DFT results

compound  space group  case  experiment  method  remark  result
GaAl3P2As2  Amm2  -  -  DFT-PBEsol  -  reciprocal of the direction-averaged inverse hole effective mass 0.256 mₑ; G_VRH 43.69 GPa; polycrystalline Young's modulus (Hill) 110.6 GPa; isotropic Poisson ratio (VRH) 0.266; Vickers hardness H_V from an empirical formula 6.597 GPa; aggregate compressional wave velocity V_P 6.265 km s⁻¹
rhombohedral Bi₂SbTe  R3̄m  (112̄0) slab, 6.9 Å thick  -  DFT-PBEsol  -  mean density of states in a window of roughly ±0.2 eV centred on E_F 0.579 states/eV per atom
monoclinic cobalt copper fluoride CoCuF₆  C2/m  silver-for-copper substitution, 1 in every 4 substituted  -  hybrid DFT (HSE06)  doubtful: the run may have ended in a false, metastable or unconverged electronic or spin state  theoretical largest eigenvalue gap in the neighborhood of the Fermi level 2.562 eV; theoretical energy of the lowest unoccupied state relative to the highest occupied state 2.562 eV; cell spin magnetic moment 18 μ_B
hexagonal intermetallic Co₅Ni  P6̄2m  (101̄0) slab, 11.1 Å thick  -  BEEF-vdW  -  net magnetization 1.53 μB per atom
orthorhombic indium bismuthide  Pmmn  (010) slab, 11.3 Å thick  -  vdW-DF-cx  doubtful: it includes the strain energy of another functional's geometry  surface energy per unit area 0.54 J/m^2
Ta4Nb  I4/m  (001) surface, 8.2 Å film  -  DFT-PBEsol  -  surface energy per unit area 2.73 J/m^2
PdNi6  I4/mmm  Cd substituting for Pd, 1 in 5  -  DFT-PBEsol  -  mean density of states in a window of roughly ±0.4 eV centred on E_F 1.486 states/eV per atom; spin polarisation near the Fermi level -62.26 %; cell spin magnetic moment 19.18 μ_B; highest spin moment of any atom 0.670 μ_B
orthorhombic intermetallic La₃Ru  Pnma  iron-for-ruthenium substitution, 1 in every 8 substituted  -  AM05  doubtful: it includes the strain energy of another functional's geometry  ΔE_sub 1.09 eV
wurtzstannite copper zinc silicon selenide  -  bismuth-for-selenium substitution (site 3 of 3), 1 in every 16 substituted  -  DFT (r2SCAN)  -  cell spin magnetic moment 1 μ_B; highest spin moment of any atom 0.182 μ_B
tetragonal intermetallic CoGa₅  I4/mcm  neutral vacancy on the gallium sublattice (9-fold site), supercell of 24 atoms  -  HSEsol  -  mean density of states in a window of roughly ±0.4 eV centred on E_F 0.285 states/eV per atom
stannite CuZn2InS4  I-42m  -  -  DFT-PBEsol  -  ρ 4.539 g/cm^3; average distance from each atom to its closest neighbor 2.317 angstrom; unit cell dimension a 5.422 angstrom; lattice parameter c 10.88 angstrom; average bond length from Zn to its 4 closest atoms 2.331 angstrom
rhombohedral intermetallic Pt₃Ni₄  R3̄m  (112̄0) slab, 5.3 Å thick  -  PET-OMat-S (machine-learned potential)  -  surface energy per unit area 2.06 J/m^2
ScInS3  P21/m  sheet, 1 layer  -  r2SCAN+rVV10  -  formation energy per atom -1.45 eV atom⁻¹
orthorhombic potassium sodium lithium phosphide K₈Na₃LiP₄  Imm2  -  -  PET-OMat-S+D3(BJ) (machine-learned potential)  -  highest phonon frequency at q = 0 for the cell used in the calculation 277.1 cm⁻¹; E_mix (ref. K₂NaP and K₂LiP, both P63/mmc) 5.992 meV per atom
orthorhombic intermetallic NiAu₄Cu₃Sn₄  Pmmm  neutral tin on the copper site (site 3 of 3), 24-site supercell, all Δμ = 0 relative to the elemental phases  -  DFT-PBEsol  doubtful  E_f 1.07 eV
V3Pd5  Cmmm  Ti substituting for V (next to 8 Pd and 4 V), 1 in 12  -  DFT (r2SCAN)  -  ΔE_sub -0.52 eV
orthorhombic ordered Mg₀.₅Cd₀.₅B₂  Pmmm  -  -  hybrid DFT (HSE06)  -  theoretical band-gap energy 0.00 eV
trigonal intermetallic SnAu₂InBi  P3m1  -  -  hybrid DFT (HSE06)  doubtful: it includes the strain energy of another functional's geometry  formation energy per atom -0.01 eV atom⁻¹
Pd6ZnSi  I4/mmm  -  -  DFT-PBEsol  -  formation energy per atom -0.42 eV atom⁻¹
orthorhombic intermetallic Ag₂In  Pnma  (100) slab, 11.9 Å thick  -  HISS  -  theoretical band-gap energy 0.00 eV
tetragonal scandium aluminum silicide ScAl₂Si  P4/mmm  tin-for-aluminum substitution, 1 in every 16 substituted  -  DFT-PBEsol  -  ΔE_sub 0.43 eV
monoclinic Ag₂InGaGeO₆  C2  -  -  DFT-PBEsol  -  V/N 13.6 Å^3/atom
In8Te3Se3S2  Pm  neutral S-on-In antisite (site 8 of 8), 32-atom cell  -  r2SCAN+D3(BJ)  -  cell spin magnetic moment 1 μ_B; highest spin moment of any atom 0.429 μ_B
wurtzite mercuric telluride  -  -  HgTe (F-43m): shear modulus = 14.6 GPa (290 K, Hill average from single-crystal stiffnesses), Young's modulus = 39.4 GPa (290 K, Hill average from single-crystal stiffnesses)  Stillinger-Weber (force field)  -  G_VRH 14.44 GPa; polycrystalline Young's modulus (Hill) 38.89 GPa; stiffness matrix element C11 62.66 GPa; stiffness matrix element C12 33.64 GPa; stiffness matrix element C13 30.60 GPa; stiffness matrix element C33 65.70 GPa